Simulation summary

r2SCANh predicts that orthorhombic BeC$_2$N$_4$Sr [Ccce, #68] has an average volume per atom of 11.4 Å^3/atom. DFT (r2SCAN) predicts that tetragonal BMgPd$_3$ [I4/mcm, #140] has an average volume per atom of 14.2 Å^3/atom. DFT (r2SCAN) predicts that CuNb2AsS2 [R3m] has an average volume per atom of 16.9 Å^3/atom. DFT (r2SCAN) gives tetragonal AuCo$_3$Fe$_8$ [P4/nmm, #129] an average volume per atom of 12.1 Å^3/atom. DFT (r2SCAN) predicts that MgGa3ZrN5 [R3m] has an average volume per atom of 11.9 Å^3/atom. DFT (r2SCAN) predicts that trigonal CoFe$_4$Pd [P3m1, #156] has an average volume per atom of 12.4 Å^3/atom. DFT (r2SCAN) predicts that trigonal FNa$_2$O$_2$Y [P-3m1, #164] has an average volume per atom of 13.3 Å^3/atom. DFT (r2SCAN) predicts that cubic PbPtZr$_6$ [F4$_1$32, #210] has an average volume per atom of 21.5 Å^3/atom.